{"compound": "Zr₂PN", "space_group": "P4/mmm, No. 123", "method": "PBEsol", "remark": "doubtful: the cell and its end members may not have kept one structure", "energy of mixing from ZrP and ZrN in the Fm-3m structure [meV/atom]": 385.6}